We ran r²SCAN+rVV10 on a onefold-coordinated O atom bonded to a single Al near the interface of amorphous Al2O3 on monolayer WSe2 (1.1 Å into the amorphous Al2O3 from interface 2, total charge 0, reaction: O-H → bare O + H on a nearby anion) (remark: one path at one site in one model; not checked against measurements) and found that its energy of the initial state relative to the neutral passivated site alone is 0.18 eV, its energy of the transition state relative to the neutral passivated site alone is 1.11 eV and its energy of the final state relative to the neutral passivated site alone is 0.98 eV.